Formula  Space group  System  Theory  Remark  Result
Sc4O3S3  P2/m, #10  external pressure of 16 GPa  r²SCAN  doubtful: the cell's symmetry or starting geometry may have kept it from a lower structure  longest O–neighbour distance in the first coordination sphere 2.162 Å; relative change in volume ΔV/V0 -13.49 %
Sn2GeSiO8  Cmmm, #65  -1.5% equibiaxial strain in (010)  PBEsol  -  longest O–neighbour distance in the first coordination sphere 2.084 Å; strain perpendicular to the (010) plane 0.383 %